DFT results

Q: What does r²SCAN+rVV10 give for the (010) face of ordered Sn0.25Ge0.75Te [Pmn21] (top layer 2 Ge, then SnTe4, from the bulk band edges)?
A: The E_vac − E_VBM is 4.3 eV.

Task: estimate the HSE06 hybrid DFT result for the (001) face of C12H8FeN10 [C2/m] (top layer H, then N, from the bulk band edges).
Answer: E_vac − E_VBM 5.6 eV

Q: What does r2SCAN meta-GGA give for the (110) surface of LaPtSi2 [Cmcm] (ending in La over Si)?
A: The direction-averaged surface stress (tensile positive) is 1.7 N/m.

Q: What does r²SCAN+rVV10 with HSE06 band edges give for H in an interstitial position in Ba3S4SnTe [Cmcm] (in the growth that favours it most)?
A: The ΔE_f(q = +1) with the Fermi energy at the VBM is 0.22 eV and the ΔE_f(q = -1) with the Fermi energy at the VBM is 3.30 eV.